First-principles data

According to rev-vdW-DF2, Ru(10-11) with adsorbed SiHOC(CH₃)(CHC(CH₃)(O)) (remark: some starts fell apart, so it may be short-lived) has a shortest bond from adsorbate O to surface Ru of 2.13 Å, a shortest bond from adsorbate C to surface Ru of 2.10 Å, a shortest bond from adsorbate Si to surface Ru of 2.35 Å, a longest C-C bond length within the adsorbate of 1.51 Å, a longest C-O bond length within the adsorbate of 1.40 Å and a O-Si bond length within the adsorbate of 1.70 Å.